DFT results

| formula | space group | system | method | remark | result |
|---|---|---|---|---|---|
| ordered Sr$_{0.5}$Ca$_{0.5}$Sb$_{2}$ | P-1 | +0.5% (001) biaxial strain | PBEsol | doubtful | electronic density of states near the Fermi level (within about 0.4 eV) 0.311 states/eV per atom |
| BaCaIrAgN | Imma | -1% (001) biaxial strain | r2SCAN+SOC | - | electronic density of states near the Fermi level (within about 0.2 eV) 0.432 states/eV per atom |